Computed values

WCo3AlCu (space group I4/mmm, No. 139) by r2SCAN (remark: doubtful: the cells may be in different spin or electronic states, so their differences needn't come from the stated change) => mixing energy relative to WCo3Al2 and WCo3Cu2 in the P4/mmm structure 27.28 meV per atom